Simulation summary

Formula & Symmetry & System & Functional & Remark & Result \\
\hline
CH3CCH3* dissociating to CH3CCH2* + H* on Al/Cu-terminated η2-CuAl(001) (b < c < a) & - & - & RPBE//rev-vdW-DF2 & - & activation barrier from the adsorbed reactant 1.10 eV \\
the gas-phase protolysis Ti(CH3)Cl3 + CH3CH(CH3)OH → Ti(CH3CH(CH3)O)(CH3)Cl2 + HCl & - & - & r2SCAN-D4//ωB97X-D3(BJ) & the same calculation in ωB97M-V missed its lab check on transition metals' reaction enthalpies & reaction enthalpy at 298 K -12.8 kJ/mol \\
Ru(0001) with one hcp-bound O atom per four top-layer Ru atoms (2×2 periodicity) & - & S atom (bonded to O and 2 Cl) of intact adsorbed SOCl2, coverage 0.99 per nm² & r2SCAN ΔSCF on r2SCAN+rVV10 geometries & not checked against measurements; at best metastable, as a reacted form is lower & core-level S 2p3/2 binding-energy shift (relative to S bonded to O and 2 Cl in gaseous SOCl2, after adding the adsorbate-free surface's work function) -3.46 eV; initial-state part of the S 2p3/2 shift (relative to S bonded to O and 2 Cl in gaseous SOCl2, after adding the adsorbate-free surface's work function) 0.45 eV; final-state (screening) part of the S 2p3/2 shift (relative to S bonded to O and 2 Cl in gaseous SOCl2, after adding the adsorbate-free surface's work function) -3.91 eV \\
Mn_Mo at the (211) twin boundary in C11b MoSi2 & - & one solute atom per 0.85 nm² & r²SCAN & not checked against measurements & segregation energy from a substitutional site in bulk MoSi2 (negative if bound) (most stable site) -0.51 eV \\
α-cristobalite SiO2(101) with 4.9 single Si-OH groups per nm² & - & reaction O-VO(OiPr)2* + H2O → O-VO(OH)(OiPr)* + iPrOH (co-reactant's ligand exchange; following O-H* + VO(OiPr)3 → O-VO(OiPr)2* + iPrOH; the grafted V is bonded to one O of the surface), 1.63 nm² cell & transition-state theory on r2SCAN+rVV10 & this method missed its lab check on barriers; the products lie above the transition state; the reference surface relaxed to a lower form & log10 of the rate constant of crossing the barrier in s⁻¹ (from the adsorbed state, 300 °C) 6.7; log10 of the rate constant of crossing the barrier in s⁻¹ (from the adsorbed state, 400 °C) 7.4 \\
a single Ag adatom on Mo(110) under 3% of biaxial compression & - & - & GGA-PBEsol & the same calculation in r2SCAN+rVV10 missed its lab check on metal adatoms & adsorption energy from the free atom (negative if bound) -3.049 eV \\
amorphous Al2O3 with no surface termination & - & recoil ejection of O from the surface, kick along the outward normal to the O atom, which has 2 O-Al bonds to the surface and is outermost, 1.11 nm² cell at 0 K & r²SCAN & a learned potential made the glass; on a coarse k-mesh that may miss the band edges & calculated band gap of the slab (before the kick) 4.39 eV \\
wurtzite GaN & P63mc & Mg on Ga's site next to Zn on Ga's site, charge 0, spin 1, about Cs symmetry, nucleus: Zn with 4 N at 1.97 to 2.08 Å, part of the defect, 2.08 Å from the atom with the most spin & DD-PBE0 on HSE06 geometries & probably depends on the cell's size & quadrupole coupling eQVzz/h of ⁶⁷Zn 24.8 MHz; net spin on the atom (in its Voronoi cell) 0.055 electrons \\
ordered Hf0.5Zr0.5O2 & Pc & lanthanum at the hafnium position complexed with aluminum at the hafnium position, polar orthorhombic phase, Hf and Zr in alternate (001) planes, charge -1, spin 1/2, about C1 symmetry, nucleus: La with 8 O at 2.21 to 2.95 Å, part of the defect, 2.6 Å from the atom with the most spin & HSE & this charge is never the stable one & net spin on the atom (in its Voronoi cell) 0.009 electrons; net s spin on the atom (in its PAW sphere) 0.001 electrons; net p spin on the atom (in its PAW sphere) 0.006 electrons; net f spin on the atom (in its PAW sphere) 0.001 electrons \\
cubic C & Fd-3m & magnesium–vacancy pair, charge -3, spin 1/2, about Ci symmetry, nucleus: C with 4 C at 1.53 to 1.55 Å, 2.43 Å from the atom with the most spin, mean of 2 alike & HSE & - & isotropic ¹³C hyperfine coupling a 11.0 MHz; axial ¹³C hyperfine coupling b (A∥ = a + 2b) 1.72 MHz; net spin on the atom (in its Voronoi cell) 0.012 electrons; net s spin on the atom (in its PAW sphere) 0.002 electrons; net p spin on the atom (in its PAW sphere) 0.008 electrons \\
interstitial H in amorphous In-Ga-Zn oxide (In:Ga:Zn = 5:1:3) & - & 168-atom sample no. 1 & HSE06 + transition-state theory with r2SCAN prefactors & a learned potential made the glass; the activation energy is too high, to judge by measurements & log10 of the diffusivity's Arrhenius prefactor in cm²/s (charge +1, 100 to 400 °C) -1.3 \\
a-GaZnO (Ga:Zn = 5:1) & - & hydroxyl's H at interstitial H (charge +1) & r²SCAN & such values missed their lab check, which had only other elements; a learned potential made the glass; some sites include a lasting rearrangement of the glass & size of the quadrupole coupling C_Q of ²H (mean over 33 sites) 0.233 MHz; size of the quadrupole coupling C_Q of ²H (lowest of 33 sites) 0.111 MHz; size of the quadrupole coupling C_Q of ²H (highest of 33 sites) 0.294 MHz; scatter (1σ) of the size of the quadrupole coupling C_Q of ²H (over 33 sites) 0.049 MHz; size of the quadrupole coupling C_Q of ²H (mean over the 24 sites where its O is bonded to 2 Ga) 0.230 MHz; size of the quadrupole coupling C_Q of ²H (mean over the 3 sites where its O is bonded to 2 Ga and 1 Zn) 0.273 MHz \\
monoclinic Ga2O3 & - & vacancy on the oxygen sublattice complexed with calcium at the gallium position, charge 0, spin 1/2, on the O site with 3 Ga at a mean 1.91 Å and the Ga site with 6 O at a mean 2.00 Å, about C1 symmetry, nucleus: O with 3 Ga at 1.85 to 1.97 Å, 1.85 Å from the atom with the most spin & HSE & this charge is never the stable one & net p spin on the atom (in its PAW sphere) 0.053 electrons \\
4H-SiC & P6_3mc & scandium at the silicon position complexed with magnesium at the silicon position, 4H polytype, charge -1, spin 1, on the hexagonal site of Si and the quasi-cubic site of Si, about C1 symmetry, nucleus: C with 3 Si at 1.82 to 1.84 Å and 1 Mg at 2.06 Å, 3.24 Å from the atom with the most spin & PBEsol on HSE06 geometries & the ground state is unsure & isotropic ¹³C hyperfine coupling a 6.53 MHz; axial ¹³C hyperfine coupling b (A∥ = a + 2b) 7.76 MHz; net spin on the atom (in its Voronoi cell) 0.165 electrons \\
bare (001) surface of the monoclinic polymorph of WO3 & - & ordered monolayer of the phosphonic acid C11H26NO3P (R-PO(OH)2 → RPO3H* + H*, R = 11-aminoundecyl, H* on a surface anion), 1.84 molecules per nm², 1 per cell & rev-vdW-DF2 & protons moved, so the layer isn't quite the equation's product & number of gauche bonds in the tails 0 per cell; mean number of bonds to the surface 1 per molecule; bond length from the molecule's O to the surface's W 2.13 Å \\
fluorinated bixbyite Y2O3(111) surface (3.1 bridging F/nm²) & - & surface O atom (bonded to H and 3 Y; 0.5 Å below the adsorbate-free surface's top heavy atom) beside reacted EtSH (split into C2H5S (on Y) and H (on O)), coverage 0.52 per nm² & r2SCAN ΔSCF on r2SCAN+rVV10 geometries & its lab check passed, but had no case like this; other products may be lower & core-level O 1s binding energy (from the vacuum level of the adsorbate-free surface, calibrated to one measured line) 536.77 eV; core-level O 1s binding-energy shift (relative to the substrate's own line) 2.79 eV; initial-state part of the O 1s shift (relative to the substrate's own line) 1.57 eV; final-state (screening) part of the O 1s shift (relative to the substrate's own line) 1.22 eV \\
ZnO & - & nitrogen at the oxygen position complexed with copper at the zinc position, charge -1, C3v symmetry, local vibrational mode: the highest of 2, 2-fold degenerate & HSE06 at r2SCAN's lattice & its lab check passed, but had no case like this; may lie within the host's longitudinal optical band & harmonic wavenumber 632 cm-1 \\
t-Hf0.5Zr0.5O2 (101) slab in vacuum (P42/nmc, 6 cation layers) & - & indexed on a 3.6 × 3.6 × 5.2 Å cell, Hf and Zr in alternate planes, with 2 H2O taken up on each face, doped with 1 Si for Hf per 45 Å² cell, dopants in the middle layers & r2SCAN+rVV10 & not checked against measurements & mean effective coordination number of Si 4.0; mean bond length of Si 1.688 Å; mean Bader charge of Si 3.20 e; mean change in the bond vectors far from the dopants 0.08 Å \\
a-InZnO (In:Zn = 1:2) & - & nearest metal to an H on metal at an O vacancy holding one H (charge +1) & HSE06 on r2SCAN geometries & such values missed their lab check; a learned potential made the glass; some sites include a lasting rearrangement of the glass & size of the quadrupole coupling C_Q of ⁶⁷Zn (mean over 18 sites where that is Zn) 19.2 MHz; size of the quadrupole coupling C_Q of ⁶⁷Zn (lowest of 18 sites where that is Zn) 7.9 MHz; size of the quadrupole coupling C_Q of ⁶⁷Zn (highest of 18 sites where that is Zn) 29.6 MHz; scatter (1σ) of the size of the quadrupole coupling C_Q of ⁶⁷Zn (over 18 sites where that is Zn) 6.3 MHz \\
amorphous HfO2 bearing 6.7 OH groups per square nanometer & - & F atom (bonded to S; F-S 1.66 Å) of intact adsorbed SF4, coverage 0.84 per nm² & PBEsol ΔSCF on r2SCAN+rVV10 geometries & its lab check passed, but had no case like this; one small patch, and a learned potential made the glass & core-level F 1s binding energy (from the vacuum level of the adsorbate-free surface, calibrated to one measured line) 691.42 eV \\
trigonal V2N & P-31m & interstitial molybdenum atom & RPBE on r2SCAN geometries & not checked against measurements & solution energy (against bulk Mo) 6.12 eV \\
interstitial H near the interface of Hf0.5Zr0.5O2/SiO2 on Si(001) & - & 0.7 Å into the amorphous SiO2 from interface 1, the upper (001) face of Si against SiO2, bonded to 2 Si at charge +1, bonded to 1 Si at charge -1 & TASK & one site in one model; shallow levels aren't counted; its depth differs with its charge & stable charge with the Fermi level at the VBM of Si 1 e; stable charge with the Fermi level at the CBM of Si -1 e \\
gaseous RhCp(PF3) & - & name: (cyclopentadienyl)(trifluorophosphine)rhodium & binary-encounter-Bethe (BEB) theory on G0W0 levels//ωB97X-D3(BJ) & not checked against measurements; a ground state's spin is unsure & electron-impact ionization rate coefficient (Maxwellian electrons, kT = 2 eV) 1.4e-15 m³/s; electron-impact ionization rate coefficient (Maxwellian electrons, kT = 3 eV) 8e-15 m³/s; electron-impact ionization rate coefficient (Maxwellian electrons, kT = 5 eV) 4e-14 m³/s; electron-impact ionization rate coefficient (Maxwellian electrons, kT = 10 eV) 1.8e-13 m³/s \\
BN in the cubic F-43m structure with 3.12% of the N atoms replaced by Si (2.7×10²¹ cm⁻³) & - & periodic array of neutral dopants, at the undoped r2SCAN lattice, site symmetry 3m, no spin-orbit coupling & HSE06 on r2SCAN geometries & not checked against measurements; another form is close in energy, and other methods may prefer it & band velocity relative to the undoped band's (corrected for the array's band folding, valence band, at the level that one hole per dopant would reach) 0.82; spectral weight kept by the unfolded band (valence band, at the level that one hole per dopant would reach) 68 %; share of the band on Si (valence band, at the level that one hole per dopant would reach) 1.4 %; share of the band on the replaced atom before doping (valence band, at the level that one hole per dopant would reach) 2.6 % \\
amorphous ZrSiO4 & - & one Ar atom, at one cell's lowest site, centred 2.8 Å from the nearest atom of the undisturbed glass, closest contact Ar to O 2.91 Å, at rest & r2SCAN+rVV10 & a learned potential made the glass & harmonic wavenumber of the guest with the glass held still (highest mode) 140 cm-1; harmonic wavenumber of the guest with the glass held still (2nd highest mode) 90 cm-1; harmonic wavenumber of the guest with the glass held still (3rd highest mode) 50 cm-1 \\
Cl interstitial in amorphous In-Ga-Zn-O (In:Ga:Zn = 1:1:4) & - & mean over sites & HSE06 (relaxed in HSE06) + transition-state theory with r2SCAN prefactors & a learned potential made the glass; not checked against measurements; a lower hop is often missed; one hop doesn't show how mobile it is & log10 of the lowest-barrier hop's rate per second (charge -1, Cl moves to another place, at 100 °C) -8.7; log10 of the lowest-barrier hop's rate per second (charge -1, Cl moves to another place, at 250 °C) -2.8; log10 of the lowest-barrier hop's rate per second (charge -1, Cl moves to another place, at 400 °C) 0.6 \\
B-Nb2O5 & C2/c & Cu on Nb's site & DD-RSH-CAM & less sure for a partly filled d or f shell; this method missed its lab check & transition level above valence band (+3/+1) 1.64 eV; transition level below conduction band (+3/+1) 3.18 eV; transition level above valence band (+1/0) 1.93 eV; transition level below conduction band (+1/0) 2.89 eV; transition level above valence band (0/-3) 2.39 eV; transition level below conduction band (0/-3) 2.42 eV \\
Ruddlesden-Popper form of Sr4Hf3O10 & - & (001) film at -2% biaxial strain, space group P21/c, the ideal Ruddlesden-Popper cell's axes a ≤ b & r2SCAN+rVV10 & not checked against measurements; the Ruddlesden-Popper cell can't hold tilts that may lower it & lattice constant a 3.998 Å; lattice constant b 3.998 Å; lattice constant c 29.681 Å; volume per formula unit 237.19 Å³; mean bond angle at the anions that join octahedra 158.9 degrees; largest deviation of a cell angle from 90° 0.2 degrees \\
reaction Ir(EtCp)(chd)* → Ir(EtCp)* + chd* on Ir(211) precovered with 7.7 CO per nm² & - & 1.82 nm² cell, chd: 1,3-cyclohexadiene & r2SCAN+rVV10//rev-vdW-DF2 & the same calculation in rev-vdW-DF2 missed its lab check on clean surfaces' barriers; the barrier may be far too high, as the path may not begin at the reactant's lowest pose; the saddle has no imaginary mode on a rigid slab & energy of the transition state relative to the gas-phase reactant -1.45 eV \\
the gas-phase ion-pair formation e⁻ + SnH(NMe2) → SnH⁻ + NMe2⁺ (rearranged) + e⁻ & - & - & PBE0-D3(BJ)//ωB97X-D3(BJ) & not checked against measurements & thermochemical threshold energy at 0 K 7.28 eV \\
otherwise saturated H/Si(001)-(2×1) surface & - & reaction GeCl3* + H* → GeCl2* + HCl(g) (elimination from an adsorbed fragment; the group's Cl leaves with the other site's H) at neighbouring atoms of two dimers in one row (Ge-GeCl3 and Ge-H), 2.36 nm² cell & RPBE//r2SCAN+rVV10 & not checked against measurements; its electronic state is in doubt & activation barrier 1.86 eV \\
TiSi & Pnma & randomly placed Ti atoms on Si sites, 12.0 per 100 lattice sites, or 24% of the Si sites, begun with parallel moments & GGA-PBEsol & the lattice partly rebuilt itself on relaxing; a cell changed shape, which a film might not allow; relaxed without spin & typical distance from Si to the nearest Si 2.44 Å; typical distance from Si to the nearest Ti 2.53 Å; typical distance from Ti to the nearest Ti 2.68 Å \\